Relaxed structures from a DFT study of a Si vacancy near the interface of SiO2 on Si0.5Ge0.5(001) strained to Si

They can include metastable forms and reference structures, such as a clean host or a free molecule. Learned potentials proposed many of the starting structures, and made any amorphous part.

A periodic cell (Ge44H6O69Si88, charge -1, net moment 1 μB), relaxed in HSE06:
207
Lattice="10.8886 0 0 0 10.8886 0 0.5626 0.159 30.5215" pbc="T T T"
O 2.919 8.145 0.169
O 8.394 2.671 0.258
Si 4.404 4.078 0.599
Si 1.771 7.06 0.632
Si 1.361 1.177 0.682
Si 9.201 9.062 0.709
Si 3.993 9.3 0.653
Si 7.315 1.525 0.756
Si 7.527 7.335 0.755
Si 9.471 3.75 0.893
Si 2.831 5.343 1.868
Ge 5.705 2.736 2.031
Si 8.304 5.473 1.994
Ge 0.159 8.185 1.967
Ge 5.648 8.189 1.961
Si 2.831 10.846 2.012
Si 8.299 10.779 2.074
Ge 0.108 2.537 2.177
Ge 4.195 6.735 3.304
Ge 4.202 1.365 3.373
Si 1.516 4.043 3.367
Si 6.979 4.141 3.443
Ge 9.689 6.776 3.426
Si 1.476 9.536 3.424
Si 6.884 9.547 3.466
Ge 9.586 1.221 3.562
Si 2.84 8.144 4.725
Si 2.852 2.748 4.779
Si 8.269 2.743 4.823
Ge 0.138 5.356 4.824
Ge 5.518 5.402 4.822
Si 8.278 8.182 4.782
Ge 0.108 10.772 4.925
Ge 5.512 10.869 4.861
Ge 1.488 1.377 6.2
Ge 6.908 1.394 6.237
Si 4.132 4.076 6.227
Si 9.598 4.052 6.224
Ge 1.506 6.799 6.193
Ge 6.912 6.823 6.189
Si 4.104 9.489 6.19
Si 9.554 9.474 6.269
Ge 10.965 2.726 7.636
Ge 5.504 2.76 7.643
Si 2.793 5.41 7.625
Si 8.217 5.399 7.569
Ge 10.96 8.144 7.626
Ge 5.503 8.193 7.613
Si 2.769 10.832 7.581
Si 8.22 10.86 7.628
Ge 4.076 1.342 8.978
Si 1.444 4.08 9.021
Si 6.886 4.119 9.019
Ge 4.104 6.811 9.043
Ge 9.522 6.767 8.994
Si 1.426 9.531 9.005
Si 6.854 9.552 9.021
Ge 9.542 1.354 9.053
Si 2.761 2.719 10.399
Si 8.185 2.778 10.423
Ge 10.892 5.378 10.393
Si 2.742 8.22 10.422
Si 8.18 8.176 10.372
Ge 10.936 10.835 10.444
Ge 5.436 10.878 10.41
Ge 5.493 5.422 10.453
Ge 1.431 1.363 11.847
Ge 6.771 1.434 11.8
Si 4.082 4.046 11.801
Si 9.52 4.09 11.84
Ge 1.361 6.807 11.765
Si 9.488 9.492 11.78
Si 4.037 9.587 11.839
Ge 6.848 6.863 11.858
Si 2.692 5.382 13.101
Si 8.112 10.869 13.069
Ge 10.877 2.715 13.221
Si 8.176 5.436 13.229
Ge 10.828 8.136 13.204
Ge 5.41 8.274 13.23
Ge 5.409 2.784 13.327
Si 2.733 10.894 13.323
Ge 9.362 1.334 14.505
Ge 3.951 6.807 14.491
Si 1.39 4.099 14.553
Si 1.313 9.474 14.579
Si 6.793 9.683 14.582
Si 6.907 4.099 14.655
Ge 9.455 6.801 14.716
Ge 4.011 1.419 14.841
Si 10.716 10.774 15.797
Ge 5.546 5.632 15.868
Si 7.944 2.512 16.03
Ge 10.886 5.328 16.019
Si 2.592 8.104 15.989
Si 8.065 8.325 15.966
Si 2.795 3.05 16.146
Ge 5.478 10.919 16.196
O 0.864 0.887 16.579
Si 9.721 3.575 17.128
Ge 6.228 7.494 17.192
Si 4.357 9.045 17.173
Si 4.007 4.64 17.28
Si 9.233 9.809 17.317
Si 1.528 6.516 17.39
Si 0.546 2.068 17.644
O 2.02 2.755 17.604
O 2.839 5.648 17.882
O 8.28 10.965 17.991
Si 6.787 0.752 18.084
H 9.379 4.107 18.472
O 4.801 3.998 18.55
O 9.95 9.056 18.58
H 3.909 9.304 18.567
O 0.662 6.968 18.716
O 6.752 2.219 18.832
O 11.103 1.332 19.044
O 6.062 10.697 19.271
Si 6.101 3.58 19.394
O 7.22 4.765 19.427
Si 10.318 7.738 19.424
O 8.961 6.825 19.54
Si 7.653 6.119 20.2
O 6.294 7.04 20.291
Si 10.97 1.389 20.631
Si 5.777 10.673 20.849
O 5.573 3.359 20.905
O 10.868 8.243 20.874
O 9.416 1.453 21.104
O 0.849 2.72 21.106
O 0.674 10.873 21.215
O 4.657 0.871 21.291
O 5.302 9.208 21.358
Si 5.346 7.604 21.495
O 3.808 7.051 21.567
O 7.087 0.26 21.654
O 1.964 5.099 21.738
O 8.077 5.801 21.732
Si 10.839 9.552 21.823
Si 4.751 2.373 21.881
Si 8.593 0.476 22.097
O 3.248 2.848 22.124
Si 1.786 3.517 22.138
O 9.286 9.905 22.098
Si 2.843 6.189 22.553
O 6.043 7.056 22.857
Si 7.338 6.116 23.128
O 5.569 2.435 23.278
O 0.632 9.27 23.252
O 1.909 7.078 23.53
O 8.646 1.119 23.569
O 1.056 3.362 23.568
O 3.768 5.327 23.573
O 6.995 4.691 23.799
O 8.275 7.019 24.067
H 1.477 3.731 24.349
Si 1.036 8.167 24.341
Si 6.227 3.398 24.385
Si 8.173 1.197 25.094
Si 3.932 5.093 25.148
O 10.629 7.516 25.055
O 7.204 2.478 25.283
O 5.068 3.979 25.345
Si 9.093 7.211 25.428
O 1.878 8.866 25.521
O 7.422 10.7 25.49
O 2.559 4.455 25.757
O 4.278 6.491 25.854
O 9.48 1.434 26.011
O 8.983 5.777 26.177
O 5.835 8.619 26.206
O 8.445 8.413 26.33
Si 7.2 9.455 26.499
H 3.129 10.751 26.609
O 0.897 2.652 26.664
Si 4.804 7.583 26.916
Si 2.44 9.491 26.902
Si 2.132 3.601 27.071
Si 10.313 2.176 27.164
O 3.532 8.414 27.483
O 3.359 2.707 27.598
O 9.535 3.537 27.605
Si 9.168 5.119 27.632
O 5.61 4.074 27.952
O 1.234 9.811 27.956
O 7.046 10.108 27.981
O 5.588 6.757 28.073
O 5.448 1.379 28.24
O 1.761 4.653 28.223
O 10.529 1.071 28.33
O 10.366 5.984 28.306
Si 4.728 2.809 28.444
O 7.813 5.326 28.471
Si 6.219 5.392 28.671
Si 6.246 0.188 29.004
Si 11.192 10.635 29.007
Si 0.743 5.47 29.161
O 10.06 9.662 29.65
O 1.564 6.69 29.803
O 5.19 10.187 29.848
H 7.748 7.299 29.853
O 7.316 0.924 29.95
O 4.431 3.143 30.006
H 2.487 2.287 30.243
O 1.156 0.21 30.291
O 11.033 4.462 30.252
O 5.854 5.324 30.25

A periodic cell (Ge44H6O69Si88, charge -2), relaxed in HSE06:
207
Lattice="10.8886 0 0 0 10.8886 0 0.5626 0.159 30.5215" pbc="T T T"
O 2.918 8.15 0.161
O 8.393 2.674 0.253
Si 4.404 4.083 0.604
Si 1.77 7.064 0.63
Si 1.359 1.18 0.68
Si 9.199 9.064 0.709
Si 3.99 9.305 0.651
Si 7.315 1.53 0.755
Si 7.527 7.337 0.753
Si 9.469 3.752 0.895
Si 2.829 5.347 1.865
Ge 5.706 2.74 2.031
Si 8.303 5.476 1.994
Ge 0.159 8.188 1.966
Ge 5.646 8.193 1.956
Si 2.83 10.851 2.009
Si 8.299 10.783 2.071
Ge 0.107 2.539 2.175
Ge 4.194 6.739 3.301
Ge 4.202 1.368 3.371
Si 1.516 4.047 3.364
Si 6.979 4.146 3.443
Ge 9.69 6.779 3.425
Si 1.476 9.54 3.421
Si 6.883 9.551 3.461
Ge 9.585 1.223 3.56
Si 2.841 8.148 4.722
Si 8.27 2.746 4.821
Si 2.852 2.752 4.775
Ge 0.14 5.359 4.822
Ge 5.518 5.408 4.82
Si 8.277 8.187 4.777
Ge 0.109 10.775 4.923
Ge 5.514 10.872 4.859
Ge 1.489 1.382 6.197
Ge 6.909 1.398 6.235
Si 4.132 4.079 6.223
Si 9.599 4.055 6.221
Ge 1.508 6.803 6.191
Ge 6.913 6.83 6.184
Si 4.107 9.491 6.187
Si 9.555 9.477 6.265
Ge 10.966 2.73 7.635
Ge 5.503 2.763 7.639
Si 2.796 5.413 7.622
Si 8.218 5.405 7.561
Ge 10.959 8.147 7.623
Ge 5.505 8.196 7.613
Si 2.771 10.835 7.573
Si 8.223 10.863 7.625
Ge 4.079 1.341 8.972
Si 1.446 4.084 9.019
Si 6.888 4.126 9.01
Ge 4.109 6.811 9.041
Ge 9.521 6.768 8.989
Si 1.428 9.536 8.996
Si 6.86 9.556 9.02
Ge 9.545 1.357 9.051
Si 2.764 2.718 10.393
Si 8.185 2.785 10.414
Ge 10.892 5.382 10.389
Si 2.745 8.225 10.412
Si 8.184 8.178 10.371
Ge 10.941 10.838 10.44
Ge 5.44 10.883 10.408
Ge 5.5 5.424 10.453
Ge 1.437 1.365 11.845
Ge 6.774 1.447 11.792
Si 4.089 4.039 11.794
Si 9.519 4.093 11.837
Ge 1.363 6.814 11.753
Si 9.497 9.494 11.778
Si 4.039 9.588 11.832
Ge 6.853 6.867 11.86
Si 2.699 5.387 13.078
Si 8.111 10.874 13.054
Ge 10.878 2.716 13.216
Si 8.18 5.436 13.231
Ge 10.842 8.139 13.205
Ge 5.406 8.277 13.225
Ge 5.413 2.785 13.331
Si 2.738 10.893 13.321
Ge 9.365 1.327 14.499
Si 1.401 4.106 14.535
Ge 3.966 6.784 14.476
Si 1.337 9.466 14.589
Si 6.804 9.686 14.562
Si 6.89 4.118 14.661
Ge 9.449 6.825 14.71
Ge 4.024 1.402 14.849
Si 10.712 10.754 15.794
Ge 5.596 5.711 15.875
Si 7.941 2.514 16.016
Ge 10.898 5.345 15.995
Si 2.653 8.106 15.988
Si 7.996 8.292 15.951
Si 2.813 3.06 16.128
Ge 5.462 10.86 16.2
O 0.85 0.873 16.583
Si 9.725 3.587 17.094
Si 4.048 4.66 17.237
Si 4.493 8.908 17.178
Si 9.202 9.769 17.275
Si 1.555 6.52 17.366
Ge 6.406 7.35 17.469
Si 0.545 2.078 17.621
O 2.023 2.756 17.576
O 2.853 5.635 17.861
O 8.273 10.937 17.98
Si 6.78 0.724 18.079
H 9.382 4.121 18.438
O 4.823 3.996 18.516
O 9.935 9.026 18.544
H 3.943 9.27 18.519
O 0.678 6.96 18.697
O 6.75 2.195 18.83
O 11.108 1.366 19.04
O 6.069 10.684 19.296
Si 6.103 3.564 19.378
Si 10.327 7.725 19.399
O 7.235 4.726 19.471
O 8.99 6.803 19.584
Si 7.627 6.131 20.174
O 6.25 7.008 20.379
Si 10.959 1.402 20.622
O 10.896 8.258 20.841
O 5.536 3.342 20.882
Si 5.77 10.666 20.866
O 9.402 1.451 21.094
O 0.821 2.732 21.128
O 0.668 10.891 21.212
O 4.642 0.858 21.308
O 5.3 9.212 21.412
O 3.779 7.079 21.626
Si 5.327 7.608 21.559
O 7.074 0.264 21.686
O 8.052 5.818 21.728
O 1.948 5.102 21.758
Si 10.843 9.555 21.796
Si 4.732 2.368 21.872
Si 8.591 0.468 22.088
O 3.228 2.841 22.134
O 9.287 9.899 22.077
Si 1.77 3.518 22.151
Si 2.821 6.189 22.579
O 6.019 7.064 22.931
Si 7.332 6.123 23.124
O 0.629 9.264 23.231
O 5.558 2.448 23.268
O 8.67 1.101 23.57
O 1.052 3.366 23.59
O 3.753 5.315 23.585
O 1.885 7.058 23.575
O 7.001 4.697 23.81
O 8.287 7.018 24.062
Si 1.024 8.183 24.342
Si 6.226 3.401 24.373
H 1.483 3.74 24.362
Si 8.173 1.192 25.082
O 10.62 7.554 25.084
Si 3.933 5.084 25.154
O 7.202 2.471 25.265
O 5.071 3.973 25.349
Si 9.086 7.219 25.428
O 1.874 8.904 25.508
O 7.415 10.699 25.486
O 2.561 4.449 25.77
O 4.274 6.484 25.863
O 9.47 1.432 26.018
O 8.988 5.783 26.178
O 5.815 8.631 26.21
O 8.422 8.408 26.337
Si 7.186 9.459 26.496
H 3.137 10.759 26.628
O 0.889 2.649 26.67
Si 4.791 7.585 26.916
Si 2.434 9.502 26.899
Si 2.125 3.597 27.079
Si 10.303 2.178 27.166
O 3.512 8.41 27.479
O 3.347 2.7 27.613
O 9.529 3.541 27.606
Si 9.162 5.123 27.631
O 5.591 4.086 27.952
O 1.225 9.821 27.95
O 7.039 10.115 27.978
O 5.581 6.769 28.078
O 5.449 1.389 28.238
O 1.751 4.654 28.225
O 10.518 1.076 28.336
O 10.356 5.986 28.315
Si 4.721 2.814 28.449
O 7.801 5.328 28.462
Si 6.21 5.4 28.67
Si 6.243 0.195 29.002
Si 11.185 10.639 29.007
Si 0.738 5.473 29.165
O 10.056 9.662 29.647
O 1.562 6.695 29.8
H 7.753 7.3 29.848
O 5.183 10.195 29.842
O 7.314 0.929 29.948
O 4.433 3.144 30.012
H 2.482 2.287 30.236
O 5.851 5.329 30.25
O 1.153 0.212 30.288
O 11.032 4.465 30.256

A periodic cell (Ge88H12O138Si177), relaxed in HSE06:
415
Lattice="10.8886 10.8886 0 -10.8886 10.8886 0 0.5626 0.159 30.5215" pbc="T T T"
O 2.886 8.148 0.172
O -7.97 8.163 0.172
O -2.508 2.67 0.287
O -2.472 13.557 0.262
Si 1.724 7.064 0.614
Si -6.888 9.318 0.64
Si -6.5 14.999 0.605
Si 4.442 15.024 0.648
Si 1.77 17.967 0.638
Si -1.707 9.08 0.748
Si 3.958 9.301 0.666
Si -9.534 12.096 0.686
Si 1.362 12.058 0.704
Si -3.564 12.416 0.739
Si -1.702 19.979 0.734
Si -3.359 7.329 0.783
Si 7.309 12.417 0.803
Si -3.356 18.229 0.774
Si -1.436 3.775 0.878
Si -1.388 14.638 0.882
Si 2.823 5.372 1.879
Si 2.855 16.274 1.9
Si -2.573 5.482 2.034
Ge -5.237 8.207 1.964
Ge 0.153 8.203 1.984
Ge 5.647 8.201 1.96
Si 2.832 10.848 2.046
Si -8.044 10.869 2.003
Ge -5.166 13.648 2.013
Si -2.549 16.368 2
Ge 0.163 19.101 1.972
Si -2.581 10.805 2.104
Si 8.318 10.797 2.124
Ge 5.723 13.652 2.073
Ge 0.129 2.596 2.163
Ge 0.14 13.448 2.189
Ge -6.663 6.764 3.333
Ge 4.213 6.75 3.318
Si 1.54 4.061 3.386
Si -9.382 9.549 3.422
Si 1.491 9.531 3.447
Ge -6.66 12.274 3.366
Ge 4.219 12.265 3.392
Si 1.553 14.942 3.382
Si -3.876 15.03 3.44
Ge -1.166 17.674 3.437
Si -3.879 4.146 3.484
Ge -1.174 6.785 3.452
Si 6.897 9.543 3.483
Si -3.987 9.551 3.477
Ge -1.266 12.13 3.576
Ge 9.636 12.147 3.568
Si -8.015 8.17 4.749
Ge 0.176 5.374 4.848
Si -2.584 8.192 4.806
Si 2.871 8.157 4.758
Si -8.003 13.647 4.795
Si -2.582 13.645 4.842
Si 2.882 13.646 4.809
Ge -5.324 16.304 4.825
Ge 0.183 16.26 4.836
Ge 5.558 16.314 4.846
Si -2.58 19.073 4.802
Si -2.574 2.755 4.858
Ge 0.142 10.786 4.942
Ge -5.345 10.889 4.863
Ge 5.544 10.882 4.876
Ge 0.158 21.686 4.927
Ge -3.927 6.823 6.222
Ge 1.554 6.798 6.222
Si -6.736 9.51 6.206
Si 4.146 9.509 6.215
Ge -9.347 12.265 6.228
Ge -3.934 12.281 6.248
Ge 1.533 12.261 6.23
Si -6.705 14.977 6.233
Si -1.238 14.951 6.239
Si 4.18 14.979 6.241
Ge -3.923 17.702 6.221
Ge 1.561 17.689 6.209
Si -1.239 4.068 6.25
Si -1.291 9.485 6.285
Ge 6.955 12.278 6.255
Si -1.283 20.379 6.269
Si -2.606 5.411 7.61
Ge -5.335 8.207 7.628
Ge 0.122 8.157 7.642
Ge 5.556 8.205 7.626
Si -8.054 10.841 7.617
Si 2.827 10.851 7.629
Si 8.282 10.867 7.648
Si -2.596 16.287 7.613
Ge 0.13 19.047 7.628
Ge 0.132 2.738 7.655
Si 2.856 5.415 7.651
Si -2.614 10.867 7.653
Ge 0.131 13.625 7.658
Ge -5.328 13.655 7.65
Ge 5.563 13.664 7.652
Si 2.859 16.312 7.651
Si 1.511 4.08 9.043
Ge -1.292 6.782 9.03
Si -3.969 9.548 9.041
Si 1.484 9.527 9.032
Si 6.921 9.553 9.037
Ge -6.734 12.24 9.004
Ge 4.149 12.263 9.012
Si -3.929 14.983 9.044
Si 1.521 14.969 9.04
Si 6.953 15.002 9.042
Ge -1.266 17.659 9.024
Si 1.491 20.412 9.023
Ge 4.172 6.822 9.062
Ge -1.276 12.243 9.075
Ge 9.601 12.257 9.071
Ge 4.176 17.711 9.07
Si 2.833 2.719 10.421
Ge 0.089 5.39 10.426
Si -2.639 8.186 10.407
Si 8.263 8.176 10.38
Ge -5.376 10.875 10.438
Ge 5.525 10.908 10.432
Si 2.852 13.649 10.45
Ge 0.126 16.279 10.439
Ge 0.121 21.737 10.447
Si 2.814 8.224 10.453
Ge 0.116 10.837 10.477
Si -2.627 13.644 10.468
Si 8.256 13.674 10.463
Ge -5.318 16.309 10.456
Ge 5.581 16.323 10.475
Si 2.812 19.107 10.456
Si 4.168 4.047 11.809
Ge 1.46 6.803 11.811
Si -1.327 9.49 11.824
Si 9.569 9.499 11.777
Si 4.127 9.606 11.841
Si -1.258 14.964 11.85
Ge 1.505 1.362 11.859
Si -1.293 4.109 11.87
Ge 6.954 6.837 11.85
Ge -3.948 6.855 11.889
Si -6.784 9.592 11.863
Ge 1.541 12.242 11.852
Ge -4.014 12.269 11.856
Ge 6.85 12.337 11.858
Si 4.181 14.984 11.864
Ge 1.501 17.676 11.85
Si 2.788 5.356 13.147
Si 8.222 10.873 13.096
Ge 0.086 2.737 13.234
Ge 0.035 8.141 13.238
Ge -5.401 8.268 13.239
Ge 5.529 8.277 13.192
Si -2.711 10.805 13.182
Ge 0.132 13.611 13.231
Si -2.596 16.31 13.231
Ge 0.021 19.029 13.194
Si -2.61 5.461 13.284
Si -8.1 10.886 13.34
Si 2.855 10.917 13.348
Ge -5.417 13.63 13.32
Si 2.88 16.329 13.266
Ge 5.515 13.732 13.392
Ge 4.092 6.82 14.457
Ge -1.316 12.143 14.496
Ge 9.461 12.253 14.511
Si 1.473 4.091 14.611
Si 1.436 9.49 14.574
Si 6.892 9.658 14.584
Si -3.91 14.967 14.606
Si 1.549 14.954 14.604
Si 1.362 20.357 14.59
Si -4.048 9.576 14.685
Si 6.993 15.068 14.743
Ge -1.311 17.669 14.709
Ge 4.15 17.794 14.703
Ge -1.303 6.804 14.774
Ge -6.804 12.287 14.837
Ge 4.127 12.337 14.88
Si 10.802 10.803 15.805
Ge 5.641 5.565 15.867
Si 2.72 8.094 15.924
Si 0.01 10.757 15.887
Si -2.578 13.556 15.922
Si 8.238 8.322 15.976
Si 8.044 13.423 16.016
Ge 0.186 16.263 16.002
Ge 0.103 5.324 16.108
Ge -5.135 5.742 16.129
Si -2.686 8.28 16.083
Si 2.656 19.097 16.087
Si 2.87 3.004 16.177
Ge -5.345 10.916 16.219
Ge 5.629 10.935 16.188
Si 2.948 13.947 16.242
O 0.989 0.892 16.563
O 1.015 11.821 16.621
Ge 6.256 7.564 16.942
Si -1.053 3.525 17.176
Si 4.411 9.089 17.159
Si -0.917 14.564 17.205
Si 4.092 4.597 17.295
Si 1.71 6.559 17.366
Si -6.972 9.626 17.437
Si -1.525 9.809 17.369
Si 9.361 9.826 17.362
Si -3.637 12.129 17.432
Si 4.15 15.561 17.395
Si 1.648 17.431 17.448
Si 0.658 2.022 17.685
O 2.13 2.723 17.662
Si 0.71 12.972 17.721
O 2.196 13.63 17.717
Ge -3.98 7.207 17.776
O 2.991 5.665 17.877
O -2.529 11.008 17.908
O 2.951 16.564 17.95
H -7.848 10.6 18.146
O 8.345 10.907 18.05
Si 6.838 11.523 18.163
H -1.361 3.997 18.543
H -1.402 15.058 18.513
H 4.038 9.261 18.583
O -5.99 14.855 18.552
O -0.807 19.924 18.587
O 1.048 7.267 18.675
O -0.959 9.017 18.689
O -4.062 13.061 18.714
O 4.94 14.919 18.667
O 0.699 17.785 18.737
O 6.821 13.032 18.751
Si -5.551 8.575 18.925
O 0.293 1.227 19.045
O 0.242 12.224 19.068
O 6.088 10.638 19.339
Si -4.662 14.426 19.349
Si -0.286 7.746 19.442
Si 6.256 14.378 19.425
O -3.574 15.643 19.36
Si -0.522 18.583 19.435
O -3.417 4.56 19.478
O -1.315 6.484 19.504
O -1.929 17.737 19.487
Si -2.897 6.093 19.68
O -4.917 9.872 19.735
O -6.064 7.554 20.113
O 6.281 6.988 20.223
Si -3.209 17 20.175
Si 0.1 1.285 20.638
Si 0.002 12.256 20.655
O 0.167 8.265 20.91
Si 5.76 10.613 20.92
O 5.766 14.052 20.914
O -5.105 14.167 20.869
O 0.023 19.034 20.892
O -1.577 12.199 21.042
O 0.829 2.637 21.11
O 9.416 12.207 21.065
Si -5.211 10.462 21.216
O -10.195 10.778 21.244
O 0.685 10.907 21.246
O -6.163 11.758 21.216
O 0.646 13.623 21.189
O -3.14 6.385 21.27
O 5.27 9.133 21.348
O 4.627 11.691 21.339
O 3.779 6.973 21.532
Si 5.316 7.526 21.452
O 3.219 13.856 21.64
O 1.887 5.061 21.723
Si -6.256 7.738 21.715
O 7.076 11.067 21.728
O -2.777 16.708 21.701
Si 4.689 13.247 21.8
Si -6.072 13.264 21.795
O -7.566 13.802 21.828
Si 0.037 9.561 21.871
O -3.832 10.955 21.857
Si -0.024 20.338 21.85
O 1.63 15.94 21.968
Si 1.828 3.458 22.069
O -5.94 9.29 22.07
O -1.537 9.825 22.142
O 9.293 9.777 22.058
Si 8.615 11.243 22.097
Si -2.296 11.25 22.148
Si 1.749 14.316 22.131
O 3.11 18.215 22.058
Si 2.784 6.145 22.531
O -5.279 6.805 22.595
Si -3.803 6.162 22.731
O 6.031 6.988 22.802
Si 2.397 17.026 22.884
Si -3.54 16.981 23.1
O -3.887 4.598 23.176
O 0.747 9.319 23.289
O -5.387 13.336 23.256
O 5.248 13.427 23.309
O 0.65 20.031 23.269
O 1.264 3.176 23.55
O 1.838 7.03 23.494
O 3.711 5.29 23.556
O 8.742 11.845 23.575
O -2.171 11.975 23.579
O 1.407 13.816 23.623
O -3.876 15.539 23.722
O 3.538 16.178 23.655
O -2.992 6.963 23.881
O 1.441 17.671 24.008
Si 6.245 14.404 24.129
O -2.638 17.89 24.063
H 1.652 3.61 24.315
Si 0.897 8.073 24.295
Si -4.678 14.288 24.349
H 1.882 14.184 24.373
Si 0.852 19.074 24.544
O -0.548 7.451 24.657
Si 8.133 12.105 25.033
O 7.251 13.459 24.968
Si 3.908 5.093 25.137
Si -2.725 12.08 25.083
Si -2.047 7.164 25.178
O -3.695 13.364 25.224
O 5.379 15.242 25.208
Si 3.971 16.012 25.19
O -5.801 14.91 25.32
O -0.509 18.745 25.316
O -3.538 10.72 25.437
O 7.264 10.804 25.496
Si -1.986 18.17 25.504
O 1.812 19.824 25.586
O 1.556 8.568 25.671
O 2.558 4.418 25.754
O 4.229 6.512 25.815
O 2.783 15.107 25.827
O 4.102 17.445 25.9
O -2.031 5.776 26.025
O 9.384 12.344 26.023
O -2.606 8.374 26.131
O -1.459 12.317 26.054
O -5.19 8.675 26.193
O 5.576 8.781 26.225
O -1.992 16.721 26.224
O 8.113 8.411 26.351
Si -3.788 9.465 26.427
H 2.928 10.564 26.391
Si 6.981 9.556 26.497
O 0.84 2.661 26.668
H -7.811 10.823 26.651
O 0.852 13.552 26.689
Si -6.199 7.641 26.942
Si 4.679 7.61 26.913
Si 2.252 9.364 26.896
Si -8.51 9.573 26.959
Si 2.083 3.603 27.078
Si 2.119 14.439 27.136
Si -0.65 2.213 27.153
Si -0.623 13.085 27.192
O -1.429 3.589 27.53
Si -1.811 5.168 27.507
O 3.361 8.331 27.52
O -7.436 8.489 27.553
O -7.593 13.597 27.649
O -1.403 14.455 27.603
Si -1.781 16.034 27.664
O 3.227 13.5 27.826
O -3.867 10.121 27.922
O -5.368 15.003 27.948
O 5.545 6.799 28.027
O 1.147 9.831 27.994
O 6.947 10.169 27.994
O 5.41 15.027 27.952
O 1.174 20.791 28.005
O -5.391 6.811 28.078
O 1.721 15.624 28.141
O 1.694 4.696 28.187
O -0.598 6.02 28.189
O -3.179 5.357 28.339
O -5.45 12.298 28.252
O 5.449 12.344 28.305
O -0.45 1.135 28.351
O -0.409 12.001 28.379
O -0.588 16.89 28.362
Si -6.203 13.714 28.463
Si 4.651 13.721 28.544
O -3.144 16.218 28.496
Si 6.131 16.318 28.633
Si -4.74 16.32 28.655
Si 0.243 10.668 29.048
Si -4.638 11.088 28.978
Si 0.222 21.599 29.041
Si 0.648 5.515 29.096
Si 6.195 11.119 29.056
Si 0.722 16.376 29.153
O -0.886 9.692 29.69
O 9.999 9.707 29.675
O 1.475 6.709 29.798
O -5.681 10.19 29.834
O 1.554 17.577 29.823
H -3.098 7.251 29.877
O 5.119 10.226 29.87
O -3.554 11.805 29.932
H -3.12 18.181 29.87
O 7.285 11.791 30.027
O -6.464 14.041 30.034
O 4.441 14.054 30.114
H 2.489 2.274 30.213
O 0.027 4.508 30.176
O 5.777 5.384 30.235
O 0.179 15.316 30.229
O 5.867 16.236 30.236
O 1.107 11.112 30.335
O -9.837 11.166 30.346
H 2.508 13.143 30.259
